Simulation summary

We ran r²SCAN on barium nickel silicide (Ba2Ni5Si4) (C2/m) and found that its NN Ni–Si separation is 2.20 angstrom, its first-neighbor distance r(Ni–Ni) is 2.47 angstrom and its NN Ba–Ni separation is 3.38 angstrom.

When Ba2Mg3InGe4 (P-4m2) is calculated with r²SCAN, the NN Mg–Ge separation is 2.72 angstrom, the NN In–Ge separation is 2.83 angstrom and the NN Ba–Ge separation is 3.56 angstrom.